Within r2SCAN, O-vacancy defect near the interface of an amorphous SiO<sub>2</sub> film on amorphous InGaZnO<sub>4</sub> (model #2) (6.6 Å into the amorphous InGaZnO4 from interface 1) (remark: one site in one model; one charge is only metastable; the defect moves or rebonds away from this site; a lower structure may be missing; the same calculation in HSE06 missed its lab check) is found to have a Fermi level above the amorphous InGaZnO<sub>4</sub> VBM at which charge states +2 and +1 have equal formation energy of 4.55 eV and a Fermi level above the amorphous InGaZnO<sub>4</sub> VBM at which charge states +2 and 0 have equal formation energy of 2.84 eV.